DFT results

Calculations on t-ZrO2:Sr (P42/nmc) with 3.12% Sr on the cation sublattice and 1.56% charge-compensating V_O on the O sublattice (in-plane lattice fixed to the polar phase's (111) plane at -3% biaxial strain, most stable orientation of this phase, one Zr31SrO63 special quasirandom structure) with r2SCAN+rVV10 (remark: the tetragonal cell is distorted, and is tetragonal only on average) yield an average Bader charge of Sr of 1.59 e, an average Bader charge of Zr of 2.68 e and an average Bader charge of O of -1.34 e.
Calculations on the gas-phase dissociative electron attachment e⁻ + PH(NHMe)2 → P(NHMe)2⁻ + H with ωB97M-V//ωB97X-D3(BJ) (remark: not checked against measurements) yield a thermochemical reaction threshold ΔE(0 K) of 2.77 eV.